DFT results

YFe4Si2 (P42/mnm) by HISS -> near-Fermi-level density of states (DOS, window half-width ≈ 0.4 eV) 0.355 states/eV per atom, spin polarization near the Fermi level -15.44 %, maximum atom-resolved spin moment 2.889 μB
Y$_{8}$CN$_{3}$ (R$\bar{3}$m), Hf replacing Y (next to 3 N), sublattice concentration 1/32 by DFT-HSE06 -> near-Fermi-level density of states (DOS, window half-width ≈ 0.4 eV) 0.512 states/eV per atom
molybdenum platinum silicide (Mo$_{12}$PtSi$_{3}$) (Pmmm), neutral C interstitial, 32 atoms per supercell by DFT-r2SCAN -> near-Fermi-level density of states (DOS, window half-width ≈ 0.4 eV) 0.484 states/eV per atom
Ba3Mg6Pt3Ag2Au (Fmm2) by DFT-HSE06 -> near-Fermi-level density of states (DOS, window half-width ≈ 0.4 eV) 0.376 states/eV per atom, mixing energy relative to BaMg$_{2}$PtAu and BaMg$_{2}$PtAg in the I4mm structure 0.181 meV per atom
RuFeRhGa intermetallic (F$\bar{4}$3m), Ag replacing Ru, sublattice concentration 1/8 by DFT-r2SCAN -> near-Fermi-level density of states (DOS, window half-width ≈ 0.4 eV) 0.344 states/eV per atom, spin polarization near the Fermi level 25.49 %, total spin magnetic moment of the cell 35.33 μB, maximum atom-resolved spin moment 3.293 μB
YZr$_{5}$Zn$_{6}$ intermetallic (Immm), neutral missing Zr atom (site 1 of 3), 24 atoms per supercell by DFT-PBEsol -> near-Fermi-level density of states (DOS, window half-width ≈ 0.4 eV) 0.846 states/eV per atom
ζ′-Au$_{5}$Sn, Ga replacing Au (next to 10 Au and 2 Sn), 20% Ga doping by DFT-HSE06 -> near-Fermi-level density of states (DOS, window half-width ≈ 0.4 eV) 0.244 states/eV per atom
Zr2Ni2Si3 (P21/m), Ti substituting for Zr (9-fold site), 1 in 8 by r2SCAN+SOC -> near-Fermi-level density of states (DOS, window half-width ≈ 0.4 eV) 0.455 states/eV per atom